First-principles data

Crystal; Symmetry; System; Method; Remark; Result
MoPH(11-20) surface; P-6m2; film 9.1 angstroms in thickness; PBE; -; "extent of the slab's atomic coordinates along the surface normal 8.347 Å; shortest interatomic contact 1.756 Å"
HfZrN2; P-6m2; neutral Zr-on-Hf antisite, under -1.2% of biaxial strain in the (0001) plane, 36-atom cell, from the pure elements; PBEsol; doubtful; energy of formation 0.09 eV